Calculated properties

Ti2NbPt3 (Imma); r2SCAN; Fermi-level density of states g(E_F) in the presence of SOC: 0.67 per eV per atom; cohesive energy including spin-orbit coupling: 6.06 eV/atom
NiBa2As3 (No. 69); r²SCAN+rVV10; optical reflectivity R at 450 nm: 36 %; optical reflectivity R at 550 nm: 42 %; optical reflectivity R at 633 nm: 42 %; optical reflectivity R at 650 nm: 42 %
Lu2W3O12 (lutetium tungstate) (No. 15); r2SCAN; C11: 171 GPa; C12: 33.6 GPa; C13: 64.7 GPa; C22: 135 GPa; C23: 65.0 GPa; C33: 155 GPa
Ag5Ni2La4 (No. 10); r2SCAN; ħω_p: 3.07 eV; root-mean-square Fermi velocity: 3.41 ×10⁵ m/s; interconnect figure of merit ρλ: 18.8 ×10⁻¹⁶ Ω m²; minimum unscreened plasma frequency: 2.67 eV; max. plasma freq.: 3.42 eV; resistivity scaling figure of merit ρλ for the best axis: 15.5 ×10⁻¹⁶ Ω m²
PdIr2V (No. 40); r2SCAN; Im ε_inter at ħω = 0.5 eV: 89; Im ε_inter at ħω = 0.75 eV: 62; Im ε_inter at ħω = 1 eV: 54; Im ε_inter at ħω = 1.25 eV: 49; Im ε_inter at ħω = 1.5 eV: 49; Im ε_inter at ħω = 2 eV: 51
Li2PbMnBr6 (R3); r²SCAN+U+rVV10; formation energy: -1.4 eV/atom
Rh9NiCr2 (No. 123); r2SCAN; nearest-neighbour bond length d(Ni–Rh): 2.65 Å; distance between nearest rhodium atoms: 2.65 Å; nearest-neighbour bond length d(Cr–Rh): 2.66 Å
CmMnSbO (No. 129); r2SCAN; spacing between the uppermost valence band and the next one of like spin: 0.00 eV
Zn4MgY3 (No. 166); r2SCAN; formation energy: -0.3 eV/atom
CuAuZn2 (P4/mmm); r2SCAN (remark: metallic, and in good metals electrons carry most of the heat); bulk-to-shear modulus ratio: 3.66; v_l: 3.99 km s⁻¹; transverse wave speed c_T: 1.79 km s⁻¹; average sound speed v_avg: 2.01 km s⁻¹; Debye temperature T_D: 248 K; minimum lattice thermal conductivity: 0.72 W/mK
ScCrI6 (P-31m); r²SCAN+U+rVV10; nearest-neighbour bond length d(Cr–I): 2.76 Å; nearest-neighbour bond length d(Sc–I): 2.86 Å
Ga5Cu6La3 (No. 71); r2SCAN; ⟨V_Bader⟩(La): 21.3 Å3; ⟨V_Bader⟩(Cu): 16.0 Å3; ⟨V_Bader⟩(Ga): 18.7 Å3
HgPdSm (No. 189); r2SCAN; lightness (L*): 75; color coordinate a*: 1; CIELAB b* (+ yellow, − blue): 4; CIE 1976 a,b chroma: 4
Ir2Ho3Ge3 (No. 63); r2SCAN; volume per atom: 20 Å3/atom
Sc2IrPd3Si4 (P-4m2); r2SCAN; volume per atom: 16 Å3/atom
Mg2V(PO4)(P2O7) (P21/c); r²SCAN+U; energy above the convex hull: 75 meV/atom; theoretical density: 3.12 g/cc